Computed values

## Ba4ZnAg3Pb4 in Imm2
GGA-PBEsol results
mean distance from Ag to its 3 nearest neighbours: 2.850 Å

## orthorhombic SrLa2CuAg5 in Amm2, #38
r²SCAN results
mean distance from Ag to its 3 nearest neighbours: 2.732 Å